Calculated properties

| compound | case | functional | remark | d_NN(Au–Al) at q = -1 [Å] |
|---|---|---|---|---|
| rhombohedral perovskite LAO | Au interstitial | DD-RSH-CAM | the guest may have taken a host atom's site | 2.33 |